1. cubic PuLiCs2At6 in Fm-3m, #225: r²SCAN+rVV10 μ0M 0.13 T, spin polarization P at the Fermi energy 100 %